Computed values

Ti2CN in P63/mmc, hexagonal / r2SCAN / volume: 10.0 Å³ per atom